According to DFT-PBEsol, RbClF6 (space group R-3m) has a formation energy of -1.30 eV/atom. According to MACE-MPA-0 (machine-learned potential), ZnSiO3 (space group R3c) has a G_Hill of 125.8 GPa, an E_Hill of 318.0 GPa, an elastic stiffness coefficient c11 of 451.5 GPa, an elastic stiffness coefficient c12 of 181.1 GPa, an elastic stiffness coefficient c13 of 106.8 GPa and an elastic stiffness coefficient c33 of 357.2 GPa. At the DFT (LDA) level, Cs2KVBr6 (space group Fm-3m) (using the Cs2KVCl6 cell parameters) (remark: doubtful: the average over energy may be far from the value at the Fermi level itself, and can even change the other way) shows a density of states within about 0.2 eV of the Fermi energy of 0.698 states/eV per atom. At the DFT-r2SCAN level, SbSc3S4Te2 (space group Cm) shows a directionally averaged hole effective mass (harmonic mean) of 1.268 m0. According to RPA@r2SCAN, ordered Al0.5Ga0.5N (space group P3m1) has a formation energy of -0.79 eV/atom. According to GAM, AuCuBr6 (space group R-3) ((0001) in-plane biaxial strain of -3%, no out-of-plane cell relaxation) has a strain energy per atom of 7.560 meV/atom and a mean in-plane stress (negative in compression) of -1.156 GPa. According to HSE06+D3(BJ), TaSn3S8 (space group P-3m1) ((0001) in-plane biaxial strain of -1.5%, no out-of-plane cell relaxation) has a calculated Eg of 0.00 eV. According to DFT-HSE06, Ru4Ni5Pt (space group Amm2) (using the Co4Ni5Pt cell parameters) has a density of states within about 0.2 eV of the Fermi energy of 0.708 states/eV per atom. At the DFT-PBEsol level, Mn5HgS4Se2 (space group P3m1) shows a density of states within about 0.4 eV of the Fermi energy of 0.411 states/eV per atom, a spin polarisation of the electronic states near the Fermi level of -53.46 % and a maximum local spin moment of 4.335 Bohr magnetons. According to HISS+SOC, CdPb4S3Se2 (space group I4/mmm) has a calculated smallest direct gap of 0.978 eV. At the DFT-PBEsol level, NaLaIn2I6 (space group R3) (under uniaxial strain of -4.5% in the [0001] direction) (remark: doubtful: two programs disagree under PBEsol) shows a CBM effective mass of 3.72 m0. At the rVV10 level, C6N6O3 (space group P21) (at 2 GPa) shows a calculated Eg of 2.43 eV. At the PET-OMat-S (machine-learned potential) level, SrSi6 (space group P4/mmm) (remark: doubtful: it relaxed to a cell whose proportions differ from the given one's by over 8%; without LO-TO splitting) shows an ω_max(Γ) of 360 cm⁻¹. At the r2SCANh level, orthorhombic SnSe (space group Pnma) (under uniaxial strain of +0.75% in the [001] direction) shows a calculated smallest direct gap of 1.571 eV. In the lab, unstrained SnSe (orthorhombic, Pnma) shows a smallest direct gap of 1.2 eV (300 K). At the optB86b-vdW level, CaLaAuGa (space group F-43m) shows a formation energy of -0.70 eV/atom. At the SCAN+rVV10 level, Ga3B3N4As2 (space group Amm2) shows a formation energy of -0.02 eV/atom. At the optB88-vdW level, C10H8N2O2S (space group P-1) (remark: doubtful) shows a CBM effective mass of 4.41 m0. At the GFN1-xTB (tight binding) level, B5N3As2 (space group Cm) (under biaxial strain of -2% in the (001) plane) shows a calculated Eg of 1.24 eV. According to DFT-PBEsol, Fe3Al (space group Fm-3m) has a unit-cell parameter a of 5.662 Å, a ρ of 7.118 g/cm³, a ⟨dNN⟩ of 2.452 Å, a minimum first-shell distance around Fe of 2.452 Å and a longest Fe bond length in the first coordination shell of 2.452 Å. In the lab, it shows a = 5.79 Å (cF16) and a density of 6.72 g/cm³. According to EV93, Lu2Bi4O9 (space group C2/m) (remark: doubtful) has a directionally averaged hole effective mass (harmonic mean) of 2.932 m0. At the DFT-r2SCAN level, WTi2S6 (space group P-31m) shows a formation energy of -1.08 eV/atom. According to HISS, C2H3N5O2 (space group P212121) has a calculated Eg of 5.53 eV. At the DFT-r2SCAN level, RbNiO6I (space group P312) shows a G_Hill of 30.91 GPa, an E_Hill of 79.39 GPa, an elastic stiffness coefficient c11 of 174.9 GPa, an elastic stiffness coefficient c12 of 67.83 GPa and an elastic stiffness coefficient c13 of 22.01 GPa. According to DFT (LDA), ordered Al0.25Ga0.75SI (space group Cm) has a volume per atom of 27.4 Å^3/atom.